Calculated properties

rev-vdW-DF2 run on reaction CO2* → CO* + O* on Si-terminated CoSi2(111) precovered with 3.6 CO per nm², cell cross-section 1.12 nm^2 (remark: this method missed its lab check on clean surfaces' barriers) finished: transition-state energy relative to the adsorbed reactant = 0.83 eV, E_TS − E(separately adsorbed products) = 0.25 eV, ΔE_TS relative to the clean surface (gas-phase reference for both) = -0.15 eV